Comparing methods with experiment: density

B31 MnP: calculated: DFT (r2SCAN) 5.78 g/cm³; DFT (PBE) 5.958 g/cm³; r2SCAN+rVV10 5.85 g/cm³ | measured: 5.71 g/cm³; 5.776 g/cm³ (X-ray); 5.706 g/cm³ (X-ray)
RuPSe (P21/c): calculated: DFT (r2SCAN) 7.116 g/cm³; hybrid DFT (HSE06) 7.303 g/cm³; r2SCAN+rVV10 7.1 g/cm³; DFT (PBEsol) 7.21 g/cm³ | measured: 7.14 g/cm³ (arsenopyrite type, 298 K, X-ray density)
Cs2Al(NO3)5 (P3121): calculated: DFT (r2SCAN) 2.85 g/cm³ | measured: 2.69 g/cm³ (single crystal)
BaTi2O5 (C2): calculated: DFT (r2SCAN) 5.09 g/cm³; hybrid DFT (HSE06) 5.11 g/cm³; DFT (PBEsol) 5.16 g/cm³; r2SCAN+rVV10 5.15 g/cm³ | measured: 5.2 g/cm³ (monoclinic, single crystal)
spinel ZnGa2O4 (Fd-3m): calculated: DFT (LDA) 6.321 g/cm³; DFT (PBEsol) 6.13 g/cm³; DFT (r2SCAN) 6.18 g/cm³; hybrid DFT (HSE06) 6.17 g/cm³; DFT (PBE) 5.89 g/cm³; r2SCANh 6.24 g/cm³; r2SCAN+rVV10 6.23 g/cm³; r2SCAN+U 6.18 g/cm³ | measured: 6.1544 g/cm³
monocarboaluminate (Ca4Al2(CO3)(OH)12·5H2O): calculated: r2SCAN+rVV10 2.28 g/cm³ | measured: 2.17 g/cm³ (monocarboaluminate)
Na (P63/mmc): calculated: DFT (PBEsol) 1.05 g/cm³; DFT (r2SCAN) 1.01 g/cm³; DFT (PBE) 1.029 g/cm³ | measured: 1.009 g/cm³ (hcp, 5 K, X-ray)
Li3BN2 (P21/c): calculated: hybrid DFT (HSE06) 1.78 g/cm³; r2SCANh 1.79 g/cm³; DFT (r2SCAN) 1.78 g/cm³ | measured: 1.74 g/cm³ (β, monoclinic, experimental density); 1.737 g/cm³ (β, monoclinic, calculated from X-ray cell)